First-principles data

Crystal  Case  Theory  Remark  Result
AlAs  substitutional Mg on the Al site, q = -1, defect density 1×10²⁰ cm⁻³, without phonon-carrier scattering  HSE06 (partly with r²SCAN force constants) + T-matrix and Boltzmann transport  the same calculation in r2SCAN missed its lab check on dopants that give free carriers; the defect's scattering is probably a little low  lattice thermal conductivity κL at 200 K 78.5 W m-1 K-1; lattice thermal conductivity κL at 400 K 42.4 W m-1 K-1; lattice thermal conductivity κL at 600 K 29.0 W m-1 K-1
In-Ga-Zn oxide (amorphous, 1:4:1 metal atomic ratio)  O atom (bonded to 2 Ga and 1 Zn; 3.51 Å from the defect) at interstitial H (charge -1; as a hydroxyl; nearest metals Ga at 2.4 Å, Zn at 2.6 Å, In at 2.8 Å, In at 2.9 Å and Ga at 3.2 Å)  r²SCAN  not checked against measurements; a learned potential made the glass; metals trap two of the electrons, and in HSE06 such forms are almost never as stable as charge +1; without the cell's charged background, about 0.2 eV higher per unit of positive charge; with the core hole its sign may differ  O 1s XPS binding energy shift (initial-state approximation) referenced to the mean of all O sites in the defect-free film 0.09 eV; initial-state ΔBE(O 1s) vs. the same atom without the defect 0.07 eV
polar orthorhombic HfO₂ (space group 29) with cation-site Cr at 12.5% and compensating O vacancies on 3.12% of the O sublattice  fully relaxed Hf₂₈Cr₄O₆₂ supercell, one special quasi-random structure  r²SCAN  not checked against measurements  unit-cell parameter a 5.221 Å; unit-cell parameter b 5.003 Å; cell length c 5.057 Å
amorphous Ta₂O₅ with 4.7×10¹⁴ OH/cm²  reaction O-H* + Hf(NMe2)4 → O-Hf(NMe2)3* + HNMe2 (Hf(NMe2)4 = tetrakis(dimethylamido)hafnium) at a full inhibitor layer of butylphosphonic acid (bound by BuPO3H2 + OH* → PC4H10O3* + H2O; 4.7 per nm²), less one molecule per cell,, 1.27 nm² supercell, gas pressure 10 Pa  transition-state theory on optB88-vdW//r²SCAN+rVV10  not checked against measurements; a lower path may exist; from a constrained structure, not a true saddle; one patch of a glass that a learned potential made; the reference layer relaxed to a lower form; the slab has a lower form; with estimated vibrations  common logarithm of the forward reaction rate coefficient (per second, from the adsorbed state) at 250 °C -39.4
the reaction Rh(CH2CHCH2)(CO)2* + H* → Rh(CO)2* + CH3CHCH2* on Al/Rh-terminated RhAl(110)  -  optB88-vdW//rev-vdW-DF2  the same calculation in rev-vdW-DF2 missed its lab check; the saddle is only one stage's, and another may be higher; DFT didn't follow the whole path  activation energy Ea (reference: reactants adsorbed separately) 0.78 eV
HF-mediated Si–N bond cleavage in the Si(NH₂)₃-NHSi(NH₂)₃ cluster model of SiN_x in water  explicit solvation by 3 further H2O, 1 mol dm⁻³ etchant, by an associative mechanism  ωB97M-V/C-PCM//B3LYP-D4  this method missed its lab check  Gibbs free energy of the fourth transition state (Si-N bond cleavage) relative to the separated reactants at 25 °C -8.7 kJ mol⁻¹; relative free energy of the product complex (PC) at 25 °C, with the sum of the isolated reactants set to zero -75.1 kJ mol⁻¹
reaction H2* → 2 H* on Si-terminated tetragonal MoSi2(112) precovered with 12.1 Si per nm²  slab cell with a surface area of 1.24 nm²  RPBE//rev-vdW-DF2  the surface itself rearranges; the layer rearranges into a lower form than its reference; it binds differently on the clean surface  transition-state energy relative to that on the clean surface, both referenced to the gas phase 0.03 eV
Si  complex formed by H in an interstitial position and Ge at a substitutional site, charge 0, spin 1/2, about C3v symmetry, nucleus: Si with 4 Si at 2.33 to 2.36 Å, 3.52 Å from the atom with the most spin, mean of 3 alike  HSE06  this charge is never the stable one; probably depends on the cell's size  N↑ − N↓ in the atom's Voronoi cell 0.015 electrons; Ns↑ − Ns↓ in the atom's PAW sphere 0.001 electrons; spin-up minus spin-down p occupation in the atom's PAW sphere -0.001 electrons; d contribution to the site's PAW-sphere spin magnetisation 0.002 electrons